Calculated properties

- In4SSeTe4 [Pm, monoclinic]: LAK theoretical band gap 0.15 eV